compound, system, theory, remark, C_Q(¹⁷O) [MHz]
low-density a-InGaZnO4 (ρ = 4.75 g/cm³), "O atom (bonded to 1 In and 2 Ga at 1.83 to 2.12 Å), non-defective cell, melt-quench realization 2", HSE06 on r2SCAN geometries, such values missed their lab check; a learned potential made the glass, 5.07